DFT results

PBEsol predicts that intermetallic Hf2ZrRh [P4/mmm, No. 123] (remark: without LO-TO splitting) has a highest zone-center phonon of 189 cm-1. HSE06+D3 predicts that CaMgVI6 (calcium magnesium vanadium iodide) [P312, No. 149] ((0001) biaxial strain, ε = +1%) (remark: without LO-TO splitting) has a highest zone-center phonon of 223 cm-1.